Computed values

r2SCAN+rVV10 run on RbPbCl3 in Pnma, no. 62 finished: theoretical density = 4.39 g/cc, energy above the convex hull of competing phases = 18 meV/atom, E_coh per atom = 3.37 eV atom⁻¹
DFT-LDA run on Bi2InTe4 in R-3m finished: theoretical density = 7.92 g/cc, energy above the convex hull of competing phases = 18 meV/atom, N(E_F) = 0.53 per eV per atom